Computed values

crystal  space group  system  experiment  theory  remark  surface energy [J/m²]
hexagonal close-packed Ag(0001) surface  -  slab thickness = 4.7 Å  Ag (Fm-3m): mean surface energy 1.14 J/m²  MEAM (force field)  -  0.81
ZrTi2N3(110) surface  I4/mmm, #139  slab thickness = 8.7 Å  -  PET-OMAD-S (machine-learned potential)  -  1.26
t-HfO2(100) surface  -  slab thickness = 8.9 Å  -  GGA-PBE  doubtful: it includes the strain energy of another functional's geometry  1.34
breithauptite (NiSb)  P63/mmc  (11-20) surface, 3.9 Å film  -  LDA  doubtful: it includes the strain energy of another functional's geometry  1.02
orthorhombic IrSi(001) surface  -  slab thickness = 12.5 Å  -  PET-OMat-S (machine-learned potential)  -  1.93
NbReGe4(100) surface  C2/m, #12  slab thickness = 12.4 Å  -  MACE-MPA-0 (machine-learned potential)  -  0.87
HfZrSi2(100) surface  Pmn2_1, #31  slab thickness = 3.8 Å  -  PET-OMAD-S (machine-learned potential)  -  2.05
NbCrN(100) surface  P4/nmm, #129  slab thickness = 7.5 Å  -  CHGNet 0.3.0 (machine-learned potential)  -  1.59
PtCu  P-6m2  (11-20) surface, 8.2 Å film  -  PW91  doubtful: it includes the strain energy of another functional's geometry  2.10
LaTiAl4(11-20) surface  P6/mmm, #191  slab thickness = 4.5 Å  -  r²SCAN  -  1.24
RhO2  P42/mnm  (110) surface, 12.7 Å film  -  LDA  doubtful: it includes the strain energy of another functional's geometry  1.65
rock-salt ZrN(001) surface  Fm-3m, #225  slab thickness = 6.8 Å  -  GGA-PBE  doubtful: it includes the strain energy of another functional's geometry  1.31
fluorite-type CoSi2  Fm-3m  (111) surface, 15.3 Å film  -  LDA  doubtful: it includes the strain energy of another functional's geometry  1.78
FeB-type HfSi(001) surface  -  slab thickness = 10.4 Å  -  WC  doubtful: it includes the strain energy of another functional's geometry  2.60
Hg2SSe(110) surface  Pmc2_1, #26  slab thickness = 7.4 Å  -  LDA  doubtful: it includes the strain energy of another functional's geometry  0.33
TaN(10-10) surface  P-62m, #189  slab thickness = 12.1 Å  -  GGA-PBE  -  2.68